infinite-layer CaCuO₂ | r2SCAN+U | formation energy relative to the convex hull 13 meV/atom | density 4.82 g/cm^3
Na2SrVO(PO4)2 [Pnma] | r2SCAN+U shifted to the HSE06 gap | E_onset (direct absorption, α = 1/μm) 4.17 eV | theoretical absorption onset relative to the band gap 0.13 eV | E_onset (direct absorption, α = 10/μm) 6.20 eV | optical absorption coefficient for vertical transitions at a wavelength of 589 nm 0.00 per μm | ideal solar cell efficiency η (thickness L = 0.5 μm, direct absorption) 0.0 %
MgFe₂PdO₆ [R3, #146] | HSE06 | theoretical energy band gap 2.73 eV
AgPtF₆ [C2/m, #12] | r²SCAN | ΔH_f -1.45 eV per atom
NiFeO₃ [R3, #146] | r2SCAN+U | formation energy relative to the convex hull 93 meV/atom | density 5.57 g/cm^3
Pt₆Bi₂As [C2/m, #12] | r²SCAN | average volume per atom 18.5 Å³/atom
TlCuSbSe₃ [P2₁/m, #11] | r2SCAN+rVV10 | main component V_zz of the EFG tensor at Tl -3.77 ×10²¹ V/m² | EFG asymmetry (Tl) 0.04 | main component V_zz of the EFG tensor at Cu 3.49 ×10²¹ V/m² | EFG asymmetry (Cu) 0.69 | absolute value of the nuclear quadrupole coupling constant of copper 18.6 MHz | highest Cu NQR frequency 10.0 MHz
Ta₂Te [P4/nmm, #129] | r2SCAN+rVV10 | shear modulus μ 29.0 GPa | modulus of elasticity in tension 76.9 GPa | Poisson's ratio (μ) 0.33 | density 12.6 g/cm^3 | modulus of hydrostatic compression 62.1 GPa | universal anisotropy index A^U 4.7